Computed values

When Ag2In2La in I4/mmm, no. 139 is calculated with r2SCAN meta-GGA, the DOS at the Fermi level is 0.53 per eV per atom.

We ran r2SCAN meta-GGA on K3O6PrTb2 in C2/m, no. 12 and found that its E_form is -2.93 eV/atom.

When GaNV3 in Cmcm, no. 63 is calculated with r2SCAN meta-GGA, the logarithmic derivative of the magnetic moment with respect to volume is 15.8 and the incompressibility K is 153 GPa.

When LaO9V3 in P21/m, no. 11 is calculated with r2SCAN meta-GGA, the bulk modulus B is 74 GPa.

We ran r2SCAN meta-GGA on CaGaPd2Si in P4/nmm, no. 129 and found that its σ_abs/V for a small spherical nanoparticle in water at λ = 400–700 nm is 39 μm²/μm³ and its σ_abs/V for a small spherical nanoparticle in water at λ = 700–1350 nm is 3.7 μm²/μm³.

We ran r2SCAN meta-GGA on AuRh2Sn2 in P4/mbm, no. 127 and found that its DOS at the Fermi level is 0.49 per eV per atom.

We ran r2SCAN meta-GGA on BaPtZn2 in Cmcm, no. 63 and found that its ε″ (interband, 0.5 eV) is 45, its ε″ (interband, 0.75 eV) is 42, its ε″ (interband, 1 eV) is 29, its ε″ (interband, 1.25 eV) is 22, its ε″ (interband, 1.5 eV) is 19 and its ε″ (interband, 2 eV) is 14.

We ran r2SCAN meta-GGA on half-Heusler RuSbZr and found that its wavelength of the dip in reflectivity is 620 nm and its R at the reflectance dip is 26 %.

When Cu3Ag in Cmmm is calculated with r2SCAN meta-GGA, the 3d-projected electron count per Cu site in the occupied bands is 9.8, the band center ε_3d − E_F of occupied Cu states is -2.78 eV, the 4d-projected electron count per Ag site in the occupied bands is 9.8 and the band center ε_4d − E_F of occupied Ag states is -5.32 eV.

We ran r2SCAN meta-GGA on Cs4O10P2U in P42/nmc, no. 137 and found that its 5p-projected electron count per Cs site in the occupied bands is 5.9, its cesium 5p band centre (filled states only, valence band top at zero) is -6.53 eV, its 6d-projected electron count per U site in the occupied bands is 1.7, its uranium 6d band centre (filled states only, valence band top at zero) is -3.74 eV, its 5f-projected electron count per U site in the occupied bands is 2.5 and its uranium 5f band centre (filled states only, valence band top at zero) is -2.15 eV.

We ran r2SCAN+rVV10 on La3GeSe2 in Immm and found that its band center ε_4p − E_F of occupied Ge states is -1.46 eV, its 4p-projected electron count per Se site in the occupied bands is 4.5 and its band center ε_4p − E_F of occupied Se states is -4.11 eV.

We ran r2SCAN meta-GGA on Al4Pt4Th3 in Immm, no. 71 and found that its plasma energy ħω_p is 3.49 eV, its RMS Fermi velocity is 3.99 ×10⁵ m/s, its ρλ is 17.2 ×10⁻¹⁶ Ω m², its minimum plasma energy ħω_p is 3.04 eV, its ħω_p (max) is 4.17 eV and its best-axis ρλ is 12.5 ×10⁻¹⁶ Ω m².